4H-silicon carbide, complex of a fluorine atom occupying a carbon lattice site and a boron atom occupying a silicon lattice site (F_C–B_Si), 4H polytype, charge 0, Cs symmetry, local vibrational mode: the 2nd highest of 2, mainly a stretch of Si-F, in a phonon gap; DFT-r2SCAN (remark: its lab check passed, but had no case like this); isotope shift of the harmonic wavenumber (¹³C in place of ¹²C at a nearby C): -12.7 cm-1